Simulation summary

compound; symmetry; system; method; remark; result
GaInS2; P63mc; same cell size and shape as InGaSe2; PET-OMAD-S+D3(BJ) (machine-learned potential); without LO-TO splitting; maximum zone-center phonon frequency (no LO-TO splitting) 301 cm^-1
wurtzite magnesium telluride; -; -; r2SCAN+rVV10; -; m_e* 0.19 m_e
zinc silicon nitride (ZnSiN2); P3m1; -; PBE+D3; without LO-TO splitting; maximum zone-center phonon frequency (no LO-TO splitting) 1002 cm^-1
Mo2SeTe3; Imm2; -; LDA; -; average volume per atom 23.4 Å^3/atom